When MgSe (#176) (at 300 K) is calculated with r2SCAN+rVV10, the median mean free path Λ of thermal energy carriers is 43 nm, the κ-weighted median phonon speed is 1.8 km s⁻¹ and the median lifetime of heat-carrying phonons is 23 ps.

When MnNiO2F2 (#13) (at 300 K) is calculated with r2SCAN+U, the median mean free path Λ of thermal energy carriers is 41 nm, the κ-weighted median phonon speed is 3.6 km s⁻¹ and the median lifetime of heat-carrying phonons is 9.8 ps.